rev-vdW-DF2 with HSE06 band edges gives an interstitial oxygen atom in ScAl7N8 (space group No. 8) (chemically ordered alloy, elemental reservoirs (Δμ_i = 0 for all species)) (remark: a lower state may be missing; not checked against measurements) an energy of defect formation with the Fermi level at the gap centre of 0.40 eV and a thermodynamically stable charge state at E_F = E_VBM + E_g/2 of 0.00 e.

HSE06 predicts that an iron-for-silicon substitution in α-silicon nitride (space group No. 159) (6c site, 4-fold coordinated by nitrogen, average site–N distance 1.74 Å) (remark: less sure for a partly filled d or f shell; the host's gap may be too narrow; this method missed its lab check) has a charge-state transition level (0/-) referenced to the VBM of 1.09 eV, a charge-state transition level (0/-) under the CBM of 5.04 eV, a charge-state transition level (-/2-) referenced to the VBM of 3.98 eV and a charge-state transition level (-/2-) under the CBM of 2.15 eV.